Computed values

We ran rVV10 on LaYW₂N₆ (Amm2, #38) (remark: doubtful: it includes the strain energy of another functional's geometry) and found that its formation enthalpy is -1.09 eV atom⁻¹.
We ran SOGGA on NbRu₂Cu (P4/mmm, #123) and found that its formation enthalpy is -0.07 eV atom⁻¹.
When InGa₂BP₄ (Pm, #6) is calculated with WC (remark: doubtful: it includes the strain energy of another functional's geometry), the formation enthalpy is -0.14 eV atom⁻¹.
We ran HSE on LaRhNiZn (R3m, #160) and found that its formation enthalpy is -0.54 eV atom⁻¹.
When Cd₂MgZn₃Se₆ (P1, #1) is calculated with GGA-PBEsol, the formation enthalpy is -0.72 eV atom⁻¹.
When CuIn₂PSe₂ (I4̄m2, #119) is calculated with r2SCAN+D3(BJ)-ATM, the formation enthalpy is -0.48 eV atom⁻¹.
When MnNiCu (I4mm) is calculated with GGA-PBEsol, the formation enthalpy is 0.07 eV atom⁻¹.
When ScTlSSe (P6̄m2, #187) is calculated with r²SCAN, the formation enthalpy is -1.54 eV atom⁻¹.
When Ba₂HfS₂Te₂ (I4/mmm, #139) is calculated with GGA-PBEsol, the formation enthalpy is -1.77 eV atom⁻¹.
We ran GGA-PBEsol on Sr₃CaPt₄Ga₂ (C2, #5) and found that its formation enthalpy is -0.84 eV atom⁻¹.
We ran PET-OMat-S+D3(BJ) (machine-learned potential) on K₂ThI₆ (P3̄1m, #162) and found that its formation enthalpy is -1.64 eV atom⁻¹.
We ran r2SCAN+D3(BJ) on CdSnSeTe (P3m1) and found that its formation enthalpy is -0.33 eV atom⁻¹.
We ran GGA-PBEsol on Ca₂SnSe₃ (P3̄m1, #164) and found that its formation enthalpy is -1.48 eV atom⁻¹.
We ran GGA-PBEsol on Ge₇S₅SeTe (R3m, #160) and found that its formation enthalpy is -0.24 eV atom⁻¹.
When YNb₂Al₄ (I4/mmm, #139) is calculated with MACE-MPA-0 (machine-learned potential), the formation enthalpy is -0.44 eV atom⁻¹.
We ran GGA-PBEsol on Ta₂Mo₃N₅ (P6̄m2, #187) and found that its formation enthalpy is -0.80 eV atom⁻¹.
We ran GGA-PBEsol on Rb₂AsBr₅ (I4mm, #107) and found that its formation enthalpy is -1.26 eV atom⁻¹.
When CsRbLi₄Sb₂ (Pmm2, #25) is calculated with LDA, the formation enthalpy is -0.65 eV atom⁻¹.
When Ba4Tl3InBi4 (Cm) is calculated with GGA-PBEsol, the formation enthalpy is -0.61 eV atom⁻¹.
We ran r²SCAN on Sc₂HfSe₄ (Cmmm, #65) and found that its formation enthalpy is -1.78 eV atom⁻¹.
When Al5AsSb4 (R3m) is calculated with AM05 (remark: doubtful: it includes the strain energy of another functional's geometry), the formation enthalpy is -0.15 eV atom⁻¹.
We ran SevenNet-l3i5 (machine-learned potential) on TiTaW₂ (Pmmm, #47) and found that its formation enthalpy is -0.08 eV atom⁻¹.
When Ga₃As₂Sb (Pmn2₁, #31) is calculated with GGA-PBEsol, the formation enthalpy is -0.23 eV atom⁻¹.
We ran LDA on Pt2CuZn (Cmmm) and found that its formation enthalpy is -0.37 eV atom⁻¹.